DFT results

r2SCAN+D4 gives Yb(OH)2 in P-3m1 a volume of 11.1 Å³/atom.

GW (G₀W₀@r2SCAN) predicts that Mg2PI in P-3m1 (start: r²SCAN) has a calculated band gap of 3.79 eV.